Relaxed structures from a DFT study of Na on Al's site at the threading mixed (a+c) dislocation in AlN (P63mc)

They can include metastable forms and reference structures, such as a clean host or a free molecule. Learned potentials proposed many of the starting structures, and made any amorphous part.

The defect in the dipole's cell (Al335N336Na), relaxed in r2SCAN:
672
Lattice="18.421 -18.8895 1.8583 18.7425 18.8895 -2.6399 0 0 9.9566" pbc="T T T"
N 21.321 8.98 -1.513
N 16.709 11.731 -1.473
N 22.892 11.657 -1.542
Al 27.517 7.236 -1.373
N 19.83 11.694 -1.426
N 15.297 14.483 -1.376
Al 25.944 9.86 -1.256
N 18.458 14.412 -1.258
N 21.546 14.376 -1.287
Al 13.5 9.933 -1.142
Al 26.115 4.592 -0.973
Al 15.118 7.198 -0.991
Al 24.455 7.212 -1.043
Al 22.88 9.874 -0.987
Al 24.458 12.525 -1.018
N 17.292 17.141 -0.988
N 20.374 17.096 -0.991
Al 18.271 7.21 -0.872
Al 21.382 7.201 -0.89
Al 16.66 9.911 -0.937
Al 19.791 9.892 -0.885
Al 15.14 12.639 -0.936
Al 16.848 4.513 -0.786
Al 23.07 4.519 -0.807
Al 18.298 12.594 -0.799
Al 21.402 12.57 -0.823
Al 31.509 1.038 -0.658
Al 34.492 0.991 -0.682
Al 27.938 2.013 -0.711
Al 19.979 4.517 -0.748
Al 18.696 1.82 -0.562
Al 21.789 1.82 -0.574
Al 24.876 1.853 -0.627
Al 16.943 15.324 -0.617
Al 20.056 15.282 -0.588
Al 29.569 -0.532 -0.491
N 31.966 4.847 -0.489
Al 23.598 -0.878 -0.352
Al 26.665 -0.802 -0.349
Al 18.887 18.008 -0.297
Al 33.37 3.78 -0.185
Al 25.464 -3.567 -0.084
Al 9.436 0.454 -0.071
N 30.389 -4.295 0.001
Al 6.541 0.78 0.047
Al 3.482 0.868 0.046
N 7.087 4.413 -0.021
Al 28.649 -3.473 0.145
Na 30.714 3.155 0.114
Al 27.192 -6.253 0.204
Al 13.181 -3.674 0.23
N 8.834 7.097 0.307
Al 5.418 3.538 0.376
N 10.372 4.268 0.484
N 27.463 7.241 0.502
N 10.408 9.911 0.47
Al 30.359 -6.14 0.563
N 8.711 -4.661 0.628
Al 8.612 3.432 0.598
N 25.901 9.885 0.627
Al 11.767 -6.361 0.701
N 29.147 4.591 0.731
Al 7.189 6.205 0.698
N 11.968 7.11 0.662
N 7.171 -7.273 0.797
N 24.439 7.207 0.845
N 13.523 9.936 0.775
N 32.631 -1.629 0.893
N 26.093 4.554 0.901
N 15.133 7.186 0.922
N 22.857 9.887 0.905
N 24.408 12.564 0.868
Al 10.262 -9.007 0.982
Al 10.266 -3.87 0.99
N 13.686 4.408 0.972
Al 10.361 6.12 1.048
Al 29.058 6.446 0.97
N 18.281 7.203 1.031
N 21.382 7.197 1.006
N 16.669 9.915 0.97
N 19.785 9.9 1.015
N 15.157 12.656 0.973
Al 32.222 -3.444 1.094
N 16.868 4.492 1.122
N 23.073 4.505 1.087
Al 27.477 9.014 1.054
N 18.285 12.614 1.104
N 21.37 12.595 1.073
Al 8.742 -6.407 1.203
N 5.812 -4.573 1.163
N 34.507 1.013 1.22
N 27.947 1.916 1.163
N 19.994 4.503 1.152
Al 11.939 8.966 1.206
N 31.462 1.244 1.254
N 12.505 1.611 1.334
N 15.616 1.763 1.323
N 18.717 1.801 1.34
N 21.81 1.802 1.327
N 24.894 1.823 1.276
N 16.902 15.348 1.288
N 20.007 15.316 1.313
N 29.548 -0.581 1.382
Al 13.561 6.254 1.427
Al 26.01 6.343 1.365
Al 24.417 8.987 1.393
Al 13.519 11.772 1.37
N 7.786 -1.964 1.495
N 23.617 -0.9 1.547
N 26.67 -0.847 1.547
Al 12.168 3.438 1.548
Al 27.641 3.696 1.489
Al 15.081 9.015 1.468
Al 22.909 11.654 1.546
N 4.713 -1.835 1.596
N 11.322 -1.324 1.633
N 14.36 -0.99 1.637
N 17.45 -0.915 1.577
N 20.537 -0.906 1.55
Al 34.249 -0.816 1.578
Al 16.724 6.311 1.609
Al 22.947 6.305 1.575
Al 18.228 9.007 1.591
Al 21.339 8.988 1.569
Al 16.695 11.716 1.596
N 18.838 18.047 1.602
N 22.311 -14.388 1.694
N 19.195 -14.339 1.691
Al 7.373 -3.745 1.723
Al 15.333 3.582 1.727
Al 24.644 3.636 1.696
N 33.296 3.766 1.695
Al 19.853 6.309 1.653
Al 19.828 11.684 1.653
Al 15.262 14.439 1.686
N 16.159 -14.267 1.805
N 19.254 -3.609 1.76
N 22.355 -3.618 1.75
N 25.487 -3.598 1.826
Al 31.314 -0.582 1.79
N 9.41 0.486 1.791
Al 18.467 3.613 1.792
Al 21.571 3.611 1.781
Al 18.434 14.387 1.816
Al 21.532 14.356 1.796
Al 18.827 -17.98 1.916
N 20.922 -11.686 1.852
N 24.073 -11.738 1.925
N 17.825 -11.638 1.928
N 19.428 -8.988 1.941
N 22.547 -9.02 1.931
N 20.944 -6.315 1.877
N 24.07 -6.324 1.927
N 16.182 -3.625 1.863
N 6.55 0.819 1.937
N 3.5 0.896 1.945
Al 26.489 0.981 1.934
Al 29.584 1.324 1.902
N 17.849 -6.297 1.952
Al 4.381 -3.643 1.974
N 28.67 -3.491 2.045
Al 14.134 0.837 2.015
Al 17.209 0.9 2.002
Al 20.298 0.907 1.995
Al 23.391 0.918 1.972
Al 33.043 1.963 1.971
N 30.032 4.034 1.989
N 16.347 -8.955 2.099
N 25.694 -9.031 2.064
N 27.22 -6.269 2.115
N 13.154 -3.748 2.097
Al 17.268 17.112 2.085
Al 20.347 17.071 2.084
Al 17.645 -15.255 2.246
Al 20.715 -15.296 2.188
N 14.769 -11.545 2.166
N 14.781 -6.324 2.172
Al 19.028 -1.799 2.219
Al 22.112 -1.801 2.205
Al 25.199 -1.771 2.228
Al 28.285 -1.654 2.237
Al 11.17 0.525 2.179
Al 15.956 -1.818 2.286
Al 9.486 -1.492 2.334
Al 6.332 -1.017 2.273
Al 3.227 -0.924 2.321
N 5.437 3.574 2.284
Al 19.357 -12.58 2.416
Al 22.462 -12.617 2.409
N 13.264 -8.941 2.424
Al 20.822 -4.506 2.384
Al 23.942 -4.502 2.418
Al 12.904 -1.959 2.394
Al 20.977 -9.903 2.497
Al 19.406 -7.197 2.515
Al 22.508 -7.214 2.497
N 30.408 -6.145 2.485
Al 17.748 -4.499 2.452
N 8.623 3.436 2.487
Al 31.755 4.639 2.455
Al 16.29 -12.523 2.562
N 11.705 -11.548 2.642
Al 17.892 -9.874 2.586
Al 24.101 -9.933 2.555
Al 25.649 -7.201 2.613
N 11.71 -6.323 2.58
Al 14.723 -4.538 2.647
Al 27.118 -4.425 2.576
Al 8.184 1.592 2.646
Al 5.099 1.743 2.644
Al 2.014 1.802 2.636
N 7.217 6.225 2.607
Al 16.348 -7.187 2.675
Al 27.245 -9.951 2.758
Al 14.841 -9.823 2.839
N 10.138 -3.645 2.76
N 28.93 6.463 2.83
Al 13.291 -12.436 2.945
N 10.198 -8.971 2.86
Al 28.8 -7.128 2.878
N 27.411 9.013 2.94
Al 13.296 -7.184 2.996
N 32.165 -3.455 2.975
Al 7.088 4.374 3.042
N 10.417 6.123 2.971
N 8.682 -6.348 3.081
Al 11.7 -4.536 3.096
Al 30.427 -4.312 3.086
N 11.973 8.955 3.123
Al 11.789 -9.819 3.251
N 27.504 3.675 3.336
N 13.588 6.24 3.337
N 25.939 6.32 3.256
N 24.372 8.973 3.283
N 13.545 11.781 3.287
Al 10.259 -7.228 3.45
N 12.147 3.45 3.44
Al 8.803 7.085 3.367
N 15.097 9.013 3.379
N 22.889 11.66 3.436
N 34.203 -0.778 3.475
Al 29.016 4.721 3.464
N 16.719 6.298 3.514
N 22.899 6.282 3.47
N 18.226 9.006 3.494
N 21.317 8.982 3.465
Al 10.38 9.906 3.532
N 16.709 11.732 3.504
N 7.273 -3.658 3.59
N 15.31 3.562 3.634
N 24.567 3.598 3.591
Al 10.422 4.296 3.571
N 19.827 6.292 3.554
Al 27.471 7.289 3.629
N 19.828 11.695 3.552
N 15.297 14.486 3.601
Al 8.829 -4.612 3.746
N 31.266 -0.574 3.66
N 18.432 3.588 3.696
N 21.519 3.58 3.681
Al 11.949 7.121 3.722
Al 25.93 9.878 3.725
N 18.456 14.416 3.721
N 21.545 14.378 3.691
N 18.844 -17.951 3.818
N 26.466 0.957 3.84
N 29.586 1.404 3.808
Al 13.5 9.933 3.837
Al 7.218 -7.251 3.893
N 4.314 -3.599 3.866
N 14.107 0.804 3.911
N 17.175 0.868 3.902
N 20.258 0.875 3.897
N 23.35 0.881 3.874
N 33.016 2.015 3.852
Al 24.438 7.217 3.933
Al 32.627 -1.684 3.981
Al 13.662 4.451 4.033
Al 26.071 4.589 4.02
Al 15.117 7.198 3.987
Al 16.659 9.912 4.041
Al 22.874 9.877 3.991
Al 24.453 12.532 3.961
Al 15.14 12.641 4.04
N 17.286 17.149 3.99
N 20.372 17.097 3.987
N 20.723 -15.268 4.092
N 17.623 -15.227 4.146
N 18.989 -1.832 4.119
N 22.077 -1.832 4.106
N 25.172 -1.803 4.129
N 28.255 -1.683 4.126
N 11.152 0.558 4.054
Al 18.268 7.21 4.106
Al 21.375 7.203 4.089
Al 19.789 9.894 4.094
N 15.915 -1.856 4.182
N 9.426 -1.38 4.237
N 6.274 -0.962 4.176
N 3.171 -0.879 4.222
Al 16.846 4.513 4.193
Al 19.972 4.517 4.23
Al 23.047 4.523 4.176
Al 18.296 12.597 4.179
Al 21.4 12.572 4.155
N 19.352 -12.561 4.313
N 22.473 -12.594 4.313
Al 5.825 -4.593 4.26
N 17.706 -4.527 4.346
N 20.795 -4.527 4.285
N 23.929 -4.521 4.326
N 12.884 -2.013 4.273
Al 34.482 0.974 4.307
Al 31.435 1.196 4.318
Al 24.868 1.853 4.35
Al 27.916 2.066 4.276
N 20.972 -9.894 4.397
N 19.382 -7.206 4.412
N 22.501 -7.219 4.401
Al 12.505 1.677 4.404
Al 15.599 1.793 4.397
Al 18.695 1.819 4.416
Al 21.786 1.819 4.404
N 31.706 4.599 4.417
Al 16.941 15.329 4.361
Al 20.055 15.283 4.391
Al 17.359 -17.042 4.535
N 16.267 -12.512 4.454
N 17.87 -9.87 4.479
N 24.113 -9.926 4.462
N 25.661 -7.21 4.526
N 14.661 -4.573 4.532
N 27.122 -4.448 4.492
Al 29.562 -0.473 4.488
N 8.134 1.655 4.537
N 1.97 1.843 4.535
N 5.058 1.79 4.544
N 16.303 -7.204 4.565
Al 7.732 -2.037 4.594
Al 20.516 -0.889 4.628
Al 23.597 -0.879 4.627
Al 26.663 -0.804 4.63
N 27.273 -9.959 4.675
N 14.794 -9.841 4.728
Al 4.682 -1.866 4.673
Al 11.291 -1.206 4.728
Al 14.345 -0.948 4.714
Al 17.433 -0.892 4.655
Al 33.319 3.714 4.708
Al 18.886 18.009 4.682
Al 19.209 -14.373 4.773
Al 22.324 -14.417 4.768
N 13.21 -12.442 4.833
N 28.833 -7.143 4.796
Al 19.24 -3.595 4.839
Al 22.334 -3.601 4.824
Al 16.142 -14.311 4.902
Al 20.929 -11.701 4.929
N 13.239 -7.21 4.879
Al 16.18 -3.601 4.948
Al 25.463 -3.567 4.897
Al 9.436 0.455 4.906
Al 24.065 -11.75 4.993
Al 17.842 -11.664 5.009
Al 19.433 -8.991 5.021
Al 22.539 -9.019 5.005
Al 17.852 -6.291 5.037
Al 20.934 -6.306 4.954
Al 24.051 -6.309 5
N 11.616 -4.615 4.965
N 30.391 -4.296 4.98
Al 6.54 0.78 5.026
Al 3.48 0.869 5.024
N 7.085 4.414 4.957
N 11.733 -9.831 5.131
Al 25.673 -9.03 5.131
Al 28.655 -3.465 5.121
Al 16.366 -8.971 5.191
Al 27.193 -6.25 5.183
Al 13.181 -3.673 5.209
Al 14.798 -11.622 5.27
N 10.198 -7.255 5.329
Al 14.803 -6.308 5.267
N 28.97 4.68 5.327
N 8.833 7.097 5.285
Al 5.414 3.539 5.354
N 10.408 9.912 5.449
Al 13.312 -8.959 5.519
Al 30.359 -6.14 5.542
N 10.371 4.268 5.461
N 27.447 7.27 5.507
N 8.71 -4.652 5.607
Al 8.611 3.432 5.576
N 11.967 7.11 5.64
N 25.898 9.892 5.61
Al 11.765 -6.355 5.68
Al 30.52 3.862 5.669
Al 7.187 6.205 5.676
Al 11.779 -11.564 5.757
N 7.164 -7.26 5.774
N 24.426 7.213 5.82
N 13.523 9.935 5.754
N 24.407 12.567 5.848
N 32.631 -1.622 5.883
N 26.096 4.56 5.909
Al 29.032 6.423 5.899
N 15.133 7.186 5.9
N 16.67 9.913 5.948
N 22.854 9.89 5.883
N 15.16 12.648 5.949
Al 10.249 -8.993 5.957
Al 10.266 -3.862 5.971
N 13.686 4.408 5.95
Al 10.361 6.12 6.026
N 18.28 7.202 6.01
N 21.378 7.198 5.985
Al 27.476 9.03 6.045
N 19.784 9.901 5.993
N 5.81 -4.568 6.141
Al 32.222 -3.444 6.07
N 16.868 4.492 6.101
N 19.993 4.503 6.131
N 23.068 4.508 6.069
N 18.285 12.614 6.082
N 21.37 12.596 6.052
Al 8.737 -6.399 6.181
N 34.487 1.029 6.214
N 31.446 1.328 6.206
N 24.894 1.827 6.247
N 27.972 1.997 6.175
Al 11.938 8.965 6.184
N 12.505 1.61 6.312
N 15.616 1.762 6.301
N 18.717 1.8 6.319
N 21.81 1.802 6.305
Al 25.995 6.358 6.344
Al 13.52 11.77 6.347
N 16.902 15.349 6.267
N 20.007 15.317 6.292
N 17.311 -17.002 6.433
N 29.537 -0.516 6.353
Al 13.561 6.254 6.405
Al 15.08 9.014 6.446
Al 24.413 8.991 6.372
N 7.785 -1.961 6.474
N 20.537 -0.907 6.529
N 23.618 -0.898 6.526
N 26.674 -0.832 6.521
Al 12.168 3.437 6.527
Al 27.697 3.796 6.496
Al 21.338 8.989 6.548
Al 22.908 11.655 6.525
N 4.712 -1.833 6.574
N 11.32 -1.327 6.611
N 14.359 -0.992 6.616
N 17.45 -0.916 6.556
Al 34.248 -0.804 6.567
N 33.337 3.81 6.603
Al 16.724 6.311 6.588
Al 19.852 6.309 6.632
Al 22.942 6.308 6.557
Al 18.228 9.006 6.57
Al 16.697 11.712 6.575
Al 19.828 11.684 6.631
N 18.841 18.048 6.58
N 22.305 -14.388 6.672
N 19.177 -14.341 6.669
Al 7.371 -3.741 6.703
N 19.253 -3.612 6.739
N 22.355 -3.618 6.729
Al 31.306 -0.554 6.719
Al 15.332 3.581 6.706
Al 24.642 3.636 6.67
Al 15.269 14.425 6.664
N 16.106 -14.272 6.784
N 20.917 -11.688 6.829
N 16.181 -3.629 6.842
N 25.489 -3.591 6.805
N 9.411 0.487 6.769
Al 18.466 3.613 6.771
Al 21.57 3.611 6.76
Al 18.435 14.387 6.794
Al 21.532 14.356 6.774
Al 18.823 -17.98 6.896
N 24.071 -11.737 6.903
N 17.814 -11.646 6.903
N 19.424 -8.991 6.919
N 22.546 -9.02 6.909
N 17.845 -6.305 6.931
N 20.942 -6.317 6.855
N 24.07 -6.322 6.906
N 6.55 0.82 6.915
N 3.499 0.897 6.923
Al 26.502 1.003 6.892
Al 29.628 1.405 6.948
N 25.694 -9.029 7.042
Al 4.379 -3.641 6.953
N 28.676 -3.475 7.017
Al 14.134 0.836 6.994
Al 17.209 0.899 6.98
Al 20.299 0.907 6.973
Al 23.395 0.919 6.95
Al 33.025 2.026 6.959
N 16.334 -8.978 7.08
N 27.222 -6.263 7.093
N 13.155 -3.751 7.076
Al 17.272 17.114 7.066
Al 20.349 17.07 7.063
Al 17.619 -15.255 7.218
Al 20.706 -15.295 7.165
N 14.74 -11.617 7.153
N 14.78 -6.331 7.151
Al 19.028 -1.801 7.198
Al 22.113 -1.8 7.183
Al 25.204 -1.761 7.205
Al 28.292 -1.63 7.203
Al 11.171 0.525 7.157
Al 15.955 -1.82 7.264
Al 9.483 -1.485 7.312
Al 6.331 -1.015 7.252
Al 3.226 -0.923 7.299
N 5.438 3.574 7.261
Al 19.352 -12.582 7.393
Al 22.459 -12.618 7.387
N 13.263 -8.957 7.401
Al 17.746 -4.504 7.43
Al 20.822 -4.507 7.363
Al 23.944 -4.498 7.396
Al 12.903 -1.962 7.373
Al 20.975 -9.904 7.475
Al 24.101 -9.932 7.533
Al 19.405 -7.2 7.494
Al 22.508 -7.213 7.475
N 30.408 -6.146 7.464
N 8.623 3.436 7.465
N 30.438 3.681 7.451
Al 16.292 -12.54 7.553
N 11.71 -11.569 7.622
Al 17.89 -9.881 7.565
Al 25.65 -7.198 7.591
N 11.715 -6.329 7.559
Al 14.722 -4.544 7.626
Al 27.124 -4.415 7.551
Al 8.184 1.593 7.624
Al 5.098 1.744 7.622
Al 2.014 1.803 7.613
N 7.217 6.225 7.586
Al 27.244 -9.951 7.736
Al 16.343 -7.201 7.654
N 10.141 -3.65 7.743
Al 31.982 4.667 7.685
Al 14.827 -9.859 7.814
N 10.203 -8.979 7.837
N 28.991 6.333 7.801
Al 13.257 -12.516 7.884
Al 28.8 -7.127 7.856
N 32.177 -3.478 7.949
N 10.418 6.122 7.949
N 27.435 8.982 7.926
Al 13.297 -7.196 7.974
Al 7.089 4.374 8.02
N 8.684 -6.351 8.059
Al 11.702 -4.542 8.075
Al 30.432 -4.313 8.065
N 11.974 8.955 8.101
Al 11.793 -9.837 8.231
N 25.953 6.318 8.225
N 13.589 6.24 8.316
Al 8.803 7.084 8.345
N 24.379 8.968 8.26
N 13.545 11.781 8.265
Al 10.263 -7.233 8.426
N 12.148 3.45 8.418
N 27.664 3.74 8.413
N 15.098 9.013 8.357
N 34.207 -0.774 8.459
Al 10.423 4.296 8.549
N 16.721 6.298 8.493
N 19.831 6.292 8.532
N 22.91 6.281 8.452
N 18.227 9.005 8.473
Al 10.38 9.905 8.51
N 7.274 -3.658 8.569
N 31.276 -0.649 8.588
N 15.312 3.562 8.613
N 24.605 3.597 8.561
Al 29.274 4.637 8.578
Al 8.829 -4.615 8.724
N 18.437 3.589 8.675
N 21.533 3.581 8.66
Al 11.95 7.121 8.7
N 18.842 -17.951 8.797
N 4.314 -3.597 8.845
N 26.462 0.963 8.794
N 29.6 1.293 8.841
Al 7.217 -7.246 8.873
Al 32.646 -1.731 8.935
N 14.108 0.804 8.889
N 17.175 0.868 8.88
N 20.259 0.876 8.875
N 23.354 0.886 8.853
N 33.002 2.046 8.855
N 11.153 0.557 9.032
Al 13.663 4.451 9.012
N 20.728 -15.268 9.068
N 17.641 -15.225 9.114
N 18.989 -1.831 9.097
N 22.078 -1.831 9.084
N 25.172 -1.799 9.107
N 28.242 -1.704 9.1
Al 5.825 -4.591 9.239
N 15.915 -1.856 9.16
N 9.426 -1.379 9.215
N 6.274 -0.962 9.154
N 3.172 -0.879 9.2
N 19.358 -12.559 9.29
N 22.475 -12.594 9.29
N 17.706 -4.526 9.324
N 20.795 -4.526 9.263
N 23.93 -4.519 9.304
N 12.884 -2.015 9.252
N 16.286 -12.504 9.439
N 20.974 -9.893 9.375
N 24.113 -9.926 9.44
N 19.384 -7.204 9.39
N 22.502 -7.218 9.379
Al 12.506 1.676 9.382
Al 15.6 1.793 9.376
Al 17.358 -17.037 9.509
N 17.875 -9.866 9.457
N 16.305 -7.203 9.542
N 25.66 -7.211 9.504
N 14.661 -4.575 9.51
N 27.121 -4.453 9.469
N 8.135 1.655 9.516
N 1.973 1.843 9.513
N 5.059 1.79 9.522
Al 7.733 -2.037 9.572
Al 17.433 -0.891 9.633
Al 20.516 -0.888 9.606
Al 22.327 -14.416 9.746
N 13.235 -12.465 9.748
N 27.273 -9.959 9.653
N 14.798 -9.839 9.695
Al 4.682 -1.866 9.652
Al 11.291 -1.207 9.707
Al 14.345 -0.949 9.692
Al 19.22 -14.371 9.75
N 28.833 -7.144 9.775
Al 19.24 -3.594 9.817
Al 22.335 -3.6 9.802
Al 16.177 -14.306 9.87
Al 20.933 -11.7 9.907
N 13.239 -7.218 9.858
Al 20.935 -6.304 9.932
N 11.619 -4.621 9.943
Al 16.18 -3.602 9.926
Al 17.854 -11.657 9.994
Al 24.066 -11.75 9.972
Al 19.436 -8.989 10
Al 22.54 -9.019 9.983
Al 17.852 -6.29 10.014
Al 24.051 -6.308 9.978
N 11.741 -9.86 10.11
Al 25.673 -9.031 10.109
Al 14.803 -11.615 10.238
Al 16.367 -8.969 10.166
Al 14.803 -6.31 10.244
N 10.203 -7.268 10.305
Al 13.315 -8.969 10.497
Al 11.811 -11.606 10.722
N 17.322 -16.996 11.406
